MgPoTeZn (space group Cc) / DSH / calculated minimum vertical band gap 2.281 eV
α-Sn (space group Fd-3m) / r2SCAN meta-GGA / density of states within about 0.4 eV of the Fermi energy 0.062 states/eV per atom / Hill shear modulus 25.19 GPa / isotropic Young's modulus in the Voigt–Reuss–Hill (VRH) scheme 63.27 GPa / C11 66.82 GPa / C12 31.35 GPa / C44 31.87 GPa [experiment: C11 69 GPa (gray tin, 300 K), C12 29.3 GPa (gray tin, 300 K), C44 36 GPa (gray tin (α), single crystal); Sn (I41/amd): Young's modulus 44.3 GPa (298 K, commercially pure); Sn (β (tetragonal), I41/amd): shear modulus 20.6 GPa]
MnPtTe4 (space group P2/m) / r²SCAN+rVV10 (remark: not the ground state; without LO-TO splitting) / top zone-centre optical mode 212 cm-1
AuF2Li (space group R-3m) / HSE06 hybrid DFT / cell volume per atom 12 Å3/atom
C2GeNb4Zn (space group P-6m2) / HSE06 hybrid DFT / calculated band gap 0.0 eV
Ge2InSbSe5 (space group R3m), lattice parameters set to Ge2BiSbSe5 values / rVV10 (remark: without LO-TO splitting) / top zone-centre optical mode 202 cm-1
ordered Hf0.5Ti1.5MoPt (space group I4mm), ε_biax = +1.2% in the (110) plane / PET-OMat-S (machine-learned potential) / lowest ω_opt(Γ) (< 0 if imaginary) 65.28 cm-1
ordered In0.5Al0.5Sb (space group P-4m2), at a pressure of 3 GPa / M06-SX / calculated band gap 1.5 eV
AlS4W (space group Cmmm) / MACE-MPA-0 (machine-learned potential) / Hill shear modulus 29.43 GPa / isotropic Young's modulus in the Voigt–Reuss–Hill (VRH) scheme 75.65 GPa / VRH Poisson's ratio 0.285 / longitudinal sound speed in the polycrystalline material 4.477 km/s / polycrystalline shear wave velocity 2.454 km/s / θD from the mean sound velocity 304.2 K
GePd5PtSi2 (space group Amm2) / DFT (PBEsol) / lattice parameter a 3.544 angstrom / b 11.14 angstrom / lattice constant c 6.534 angstrom / mass density 11.02 g/cc / average nearest-neighbor distance ⟨dNN⟩ 2.452 angstrom
ordered Ba0.5Ca0.5Mo2O4 (space group Amm2) / PET-OMat-S (machine-learned potential) (remark: doubtful: it relaxed to a cell whose proportions differ from the given one's by over 8%; without LO-TO splitting) / top zone-centre optical mode 583 cm-1
A-type La2O3, -1.5% axial strain in the [11-20] direction / r2SCAN meta-GGA / calculated minimum vertical band gap 4.346 eV [experiment: La2O3 (C-form, Ia-3): optical gap 5.6 eV (film, onset of strong absorption, UV absorption edge)]